Simulation summary

orthorhombic Sr2GaTiS5 in Cmc21
functional: r2SCAN
magnetization M: 0.0 μ_B/atom

rhombohedral Na2Mg2Fe2(SO4)3(SeO4)3 in R3
functional: r2SCAN+U
magnetization M: 0.0 μ_B/atom